Crystal; Symmetry; System; Functional; Remark; Result
LaTa2Ir2; Fmmm; -; optB88-vdW; -; V/N 21.5 Å3/atom
InGaPAs; P3m1; -; HSE06 hybrid DFT; -; theoretical minimum direct band gap 1.107 eV
LiAuMoO4; I-4; -; BEEF-vdW; -; lowest q = 0 optical phonon frequency ν_opt (minus sign if imaginary) -62.30 cm^-1
Ga2AlAsSe2S; Cm; -; LDA+SOC; -; theoretical Eg 0.65 eV
PbGe2; Imm2; -; vdW-DF3-opt1; -; N(E) within ~0.2 eV of EF 0.139 states/eV per atom
Pb5Si3; P-43m; -; DFT (PBEsol); -; "ν_VRH 0.336; longitudinal sound speed in the polycrystalline material 2.914 km s⁻¹; vt (polycrystal) 1.448 km s⁻¹; Debye temperature from elastic constants 151.8 K"
SrNi2Zn3; P6/mmm; -; r2SCAN meta-GGA; -; V/N 16.4 Å3/atom
La2Zn2PSbO2; P4mm; +1.5% strain applied along the [100] axis; sX-LDA; -; theoretical Eg 0.55 eV
Rb2NaAgTiSe4; C222; -; DFT-LDA; -; theoretical Eg 1.21 eV
Ca2BiSb2; Immm; -2.4% biaxial strain in the (100) plane; DFT (PBEsol); without LO-TO splitting; highest optical phonon frequency at Γ 199 cm^-1
TaNb2S2Se4; P3m1; -; rVV10; -; N(E) within ~0.2 eV of EF 0.649 states/eV per atom
NaCuGaBO4; I-4; -; HSE06 hybrid DFT; -; lowest q = 0 optical phonon frequency ν_opt (minus sign if imaginary) 89.79 cm^-1